Simulation summary

In experiments on TiSi2 (Cmcm), the density is 3.85 g/cm³ (C49, X-ray).
Q: What does r2SCAN meta-GGA give for C49 TiSi2 (Cmcm)?
A: The calculated density is 4.07 g/cm3, the energy relative to the most stable decomposition products is -16 meV atom⁻¹, the atomization energy per atom is 5.22 eV atom⁻¹ and the density of states at the Fermi level is 0.24 per eV per atom.

Task: estimate the r2SCAN meta-GGA result for rhombohedral Sr3CaCu (R-3m).
Answer: cell volume per atom 44.1 Å³ per atom

Q: What does r2SCAN meta-GGA give for rhombohedral MgVS2 (R-3m)?
A: The bulk modulus B_0 is 87 GPa.

When CrSb (P63/mmc) is measured, the density is 7.11 g/cm³ (hexagonal, 298 K).
Task: estimate the r²SCANh result for NiAs-type CrSb (P6_3/mmc).
Answer: calculated density 6.83 g/cm3